Computed values

single Au atom on freestanding 1H-TaS₂ monolayer with one S vacancy in the top S layer
functional: r²SCAN+rVV10 on rev-vdW-DF2 geometries
remark: this method missed its lab check; noisy, as this method makes the sheet falsely magnetic
−ΔE_ads at the most stable site, relative to the free atom: 3.89 eV
relative energy of the permeation transition state (reference: isolated atom): 0.44 eV
most favorable site energy, adatom on the perfect sheet as reference: -2.18 eV
energy at the top of the pass-through path measured from the adatom state on the pristine monolayer: 2.15 eV

gas-phase reaction BMe2(NHiPr) → BMe2(NH2) + propene
functional: CCSD(T)//PBE0-D3(BJ)
remark: not checked against measurements
reaction enthalpy at 298 K: 68.5 kJ/mol

amorphous InGaZnO4 of low density (4.75 g/cm³), O atom (bonded to 1 In, 1 Ga and 1 Zn; 2.62 Å from the defect) at an O vacancy (charge 0; the missing O was bonded to 1 In, 1 Ga and 1 Zn; nearest metals In at 1.5 Å, Zn at 1.7 Å, Ga at 2.7 Å, Zn at 2.9 Å and Zn at 3.5 Å)
functional: r2SCAN
remark: not checked against measurements; a learned potential made the glass; includes a lasting rearrangement of the glass; with the core hole its sign may differ
O 1s binding energy shift without final-state effects, relative to the O average in the defect-free film: 0.01 eV
defect-induced initial-state shift in the O 1s binding energy of the same atom: -0.24 eV

amorphous indium gallium zinc oxide with an atomic ratio of In:Ga:Zn = 2:1:2, O atom (bonded to 2 In and 2 Ga; 3.24 Å from the defect) at an O vacancy (charge +2; the missing O was bonded to 2 In, 1 Ga and 1 Zn; nearest metals Zn at 1.9 Å, Ga at 2.0 Å, In at 2.4 Å, In at 2.6 Å and Ga at 3.3 Å)
functional: r2SCAN
remark: such values missed their lab check; a learned potential made the glass
¹⁷O C_Q: 2.05 MHz
quadrupole asymmetry parameter η: 0.81